r2SCAN gives Pb2Be2SSe3 (P3m1) a directionally averaged hole effective mass (harmonic mean) of 0.559 m_0. r2SCAN+SOC gives GaSnSb (P-3m1) an E_form of -0.09 eV per atom. PET-OMAD-S (machine-learned potential) predicts that B2CSe (I-42d) has an E_form of 0.02 eV per atom. r2SCAN gives Mg3Cu2In (P4/mmm) (+0.75% biaxial strain in the (001) plane) (remark: doubtful: the k-mesh, or the interpolation on it, may be too coarse) a unit-cell edge length a of 3.121 Å, a unit-cell parameter c of 10.98 Å, a largest In–ligand distance in the first coordination shell of 3.220 Å and an ε⊥ (normal to the (001) plane) of -0.750 %.